When Fe$_{4}$NiPt$_{4}$ in No. 139 is calculated with r²SCAN, the σ$_{abs}$/V for a small spherical nanoparticle in water at λ = 400–700 nm is 12 μm²/μm³ and the σ$_{abs}$/V for a small spherical nanoparticle in water at λ = 700–1350 nm is 4.4 μm²/μm³. When Pd$_{2}$In$_{2}$Al in No. 164 is calculated with r²SCAN, the σ$_{abs}$/V for a small spherical nanoparticle in water at λ = 400–700 nm is 16 μm²/μm³ and the σ$_{abs}$/V for a small spherical nanoparticle in water at λ = 700–1350 nm is 7.5 μm²/μm³.